Formula; Space group; System; Theory; Remark; Result; experiment
Cu₂La (112̄0) surface; P6/mmm; t_film = 4.3 Å; DFT-PBEsol; -; surface formation energy 1.33 J m⁻²; -
BaSr3H6N2Se12; P-6; -; PET-MAD-S 1.6+D3(BJ) (machine-learned potential); -; highest zone-center phonon frequency of the computed cell 2375 1/cm; -
TaVNb2Se10; Pm; -; PET-MAD-S 1.6 (machine-learned potential); -; formation energy from the elements -0.47 eV/atom; -
ZrHfO₄ (010) surface; Pc; t_film = 10.1 Å; PBE+rVV10L; -; VBM depth below vacuum 7.08 eV; -
4H-SiC; -; -; DFT-HSE06; -; calculated minimum vertical band gap 4.415 eV; SiC (3C, F-43m): smallest direct gap 6.0 eV (298 K)
HgCd₃TeS₃; Cm; -; DFT-PBEsol; -; volume per atom 27.1 Å³ per atom; -
Al₂In₂P₃Sb; Pm; substitutional As on the P site (site 2 of 3), 1 in every 12 substituted; HSE06@PBE; -; "calculated widest DOS gap near the Fermi level EF 1.374 eV; calculated HOMO-LUMO energy gap ΔEHL 1.374 eV"; -
BiSbSeTe₂ (010) surface; Cm; t_film = 6.4 Å; LAK; -; VBM depth below vacuum 4.63 eV; -
Ga₃P₃H₂; R3m; substitutional Te on the P site (site 3 of 3), 1 in every 12 substituted; PBE+D3(BJ); -; "cell parameter a 3.877 Å; lattice constant c 32.92 Å; d_avg (doped site to nearest atom) 2.644 Å; volume change per atom 3.485 %"; -
MoWSe₄; C2/m; two-dimensional crystal, 1L; CHGNet 0.3.0+D3(BJ) (machine-learned potential); -; cleavage energy Ecl 0.52 J m⁻²; -
MgSi (010) surface; P1̄; t_film = 11.5 Å; BLYP; -; DOS near EF (about ±0.2 eV) 0.247 states/eV per atom; -
Ni₂CoRuSi₈; R3̄m; -; DFT-PBEsol; -; volume per atom 13.4 Å³ per atom; -
NiCo₂Si₆ (100) surface; Immm; t_film = 5.7 Å; DFT-PBE; -; "mean distance to the closest neighbouring atom 2.307 Å; slab thickness between the outermost nuclei 3.830 Å; closest atom–atom distance 2.294 Å"; -
NbTaAsP (010) surface; Imm2; t_film = 3.4 Å; DFT-r2SCAN; -; surface formation energy 1.87 J m⁻²; -
ZrCo₂Si₂; I4/mmm; substitutional Ga on the Si site, 1 in every 10 substituted; PET-MAD-S 1.6 (machine-learned potential); -; energy of substitution 1.10 eV; -
Bi₂Cu₃; P3̄m1; two-dimensional crystal, 2L; PBEsol+D3; -; work function φ 4.18 eV; -
ilmenite NaSbO₃ (112̄0) surface; R3̄; t_film = 8.0 Å; CHGNet 0.3.0 (machine-learned potential); -; surface formation energy 0.83 J m⁻²; -
WS₂; P6₃/mmc; two-dimensional crystal, 1L; PBE+D3(BJ); -; "mean distance to the closest neighbouring atom 2.411 Å; vertical height h between the lowest and highest atoms 3.153 Å; cell parameter a 3.159 Å"; -
GeCrTe₃; -; substitutional Al on the Ge site in a sheet, 1 in every 6 substituted; DFT-PBEsol; -; "cell parameter a 6.728 Å; vertical height h between the lowest and highest atoms 3.483 Å; ⟨dNN⟩ (dopant site, 4-fold coordination) 2.556 Å; relative change in area per atom -1.723 %"; -
NiCoAs₂ (001) surface; Pnnm; t_film = 7.2 Å; DFT (LDA); -; work function φ 5.24 eV; -
InCsSe₃ (010) surface; P2₁/c; t_film = 11.8 Å; DFT-PBEsol; -; surface formation energy 0.12 J m⁻²; -
WTaS₂Se₂; P6̄m2; substitutional P on the Se site, 1 in every 8 substituted; vdW-DF-cx; doubtful: the cells may differ in a second way, such as a distortion that only some of them made, so their differences needn't come from the stated change; DOS near EF (about ±0.4 eV) 0.450 states/eV per atom; -
HfAl₂CdO₆; P3̄m1; substitutional Zn on the Cd site, 1 in every 4 substituted; PBE0@PBE; -; "calculated widest DOS gap near the Fermi level EF 4.186 eV; calculated HOMO-LUMO energy gap ΔEHL 4.186 eV"; -
SnGe₂S₄O₂; P1; -; DFT-PBE; -; average electron effective mass 0.41 mₑ; -